Simulation summary

PET-OMAD-S (machine-learned potential) predicts that an IrLiCs2Br6(11-20) slab in P-3m1 (7.4 Å thick film) has a surface energy of 0.13 J/m2.

r2SCAN predicts that an Al2Pd4TiHf(11-20) slab in P-6m2 (4.2 Å thick film) has a surface energy of 1.79 J/m2.

PET-MAD-S 1.6 (machine-learned potential) predicts that an Au2KRb(110) slab in Amm2 (10.0 Å thick film) has a surface energy of 0.23 J/m2.

MS0 predicts that a RuMo2V3(110) slab in P4/mmm (6.4 Å thick film) (remark: doubtful: it includes the strain energy of another functional's geometry) has a surface energy of 3.11 J/m2.

r2SCAN predicts that a ZnHgCdTe3(11-20) slab in P3m1 (6.7 Å thick film) has a surface energy of 0.23 J/m2.

HISS gives the (100) surface of Ti2V3Si4 in P21/c (12.1 Å film) (remark: doubtful: it includes the strain energy of another functional's geometry) a surface energy of 2.25 J/m2.

r2SCAN predicts that the (100) surface of La3Ni2Ge2 in Immm (8.5 Å film) has a surface energy of 1.14 J/m2.

HSE06 predicts that a CuRh5Fe4(101) slab in P4/mmm (11.7 Å thick film) (remark: doubtful: it includes the strain energy of another functional's geometry) has a surface energy of 2.38 J/m2.

HSE12s gives a FeCo(110) slab in Pm-3m (9.9 Å thick film) (remark: doubtful: it includes the strain energy of another functional's geometry) a surface energy of 2.57 J/m2.

HSE06 gives an In5TiSc4(110) slab in P4/mmm (6.6 Å thick film) (remark: doubtful: it includes the strain energy of another functional's geometry) a surface energy of 1.11 J/m2.

MACE-MPA-0 (machine-learned potential) predicts that a FeTi5N6(010) slab in C2/m (8.9 Å thick film) (remark: not the ground state) has a surface energy of 2.28 J/m2.

PET-MAD-S 1.6 (machine-learned potential) predicts that a CuPdHf2(110) slab in P4/mmm (9.2 Å thick film) has a surface energy of 1.75 J/m2.

As measured, TiO2 (brookite, Pbca) has a mean surface energy of 1 J/m² (calorimetry). r2SCAN predicts that the (010) facet of brookite (TiO2) (9.2 Å thick film) has a surface energy of 1.16 J/m2.

HSE06 predicts that a Rh6Mn2B(111) slab in Fm-3m (8.9 Å thick film) (remark: doubtful: it includes the strain energy of another functional's geometry) has a surface energy of 1.89 J/m2.

HSE12s gives an Al2PtBa(001) slab in Cmcm (11.0 Å thick film) (remark: doubtful: it includes the strain energy of another functional's geometry) a surface energy of 0.99 J/m2.

HSE06 gives the (100) surface of Ca2Pd2Bi in P4/mbm (7.8 Å film) (remark: doubtful: it includes the strain energy of another functional's geometry) a surface energy of 0.76 J/m2.